DFT results

## the reaction CH3CH(CH3)OH* → CH3CH(CH2)OH* + H* on Ir(111) precovered with 2.9 PF3 per nm², 1.03 nm² cell
harmonic transition-state theory on RPBE//rev-vdW-DF2 results
remark: any barrier to entering the layer is left out; may be too fast, as any rise to the separated fragments isn't counted
log10 of the reaction probability per collision from the gas (300 °C, if the layer doesn't block it): -14.8

## the reaction MoH2Cp2* → MoHCp2* + H* on Mo(110) precovered with 11.4 O per nm², 1.75 nm² cell
harmonic transition-state theory on optB88-vdW//rev-vdW-DF2 results
remark: the same calculation in rev-vdW-DF2 missed its lab check on clean surfaces' barriers; the layer has a lower arrangement that the search missed; the barrier may be far too high, as the path may not begin at the reactant's lowest pose; the layer rearranges into a higher form than its reference, and a lower one may exist; only an estimate, as no saddle converged; may be too fast, as any rise to the separated fragments isn't counted
log10 of the reaction probability per collision from the gas (300 °C, if the layer doesn't block it): 0.0

## loss of one H atom from adsorbed CH3CH(CH3)OH to the Rh(111) surface, leaving CH3CH(CH3)O* and H*, at a CH2CHCH2 precoverage of 3.0 per nm², 1.01 nm² of surface per periodic cell
harmonic transition-state theory on optB88-vdW//rev-vdW-DF2 results
remark: the same calculation in rev-vdW-DF2 missed its lab check on clean surfaces' barriers; any barrier to entering the layer is left out; may be too fast, as any rise to the separated fragments isn't counted
log10 of the reaction probability per collision from the gas (300 °C, if the layer doesn't block it): -3.0

## HCOOH(a) → CHOH(a) + O(a) on the Ru(0001) surface with a preadsorbed chlorine density of 5.9 atoms/nm², 1.02 nm² of surface per periodic cell
harmonic transition-state theory on r2SCAN+rVV10//rev-vdW-DF2 results
remark: the same calculation in rev-vdW-DF2 missed its lab check on clean surfaces' barriers; any barrier to entering the layer is left out
log10 of the reaction probability per collision from the gas (300 °C, if the layer doesn't block it): -5.2